Calculations on CsCl-type cobalt aluminide (+3% biaxial (111) strain at constant perpendicular cell length) with EAM (force field) yield a lowest Γ-point phonon frequency excluding acoustic modes (imaginary reported as negative) of 236.1 1/cm.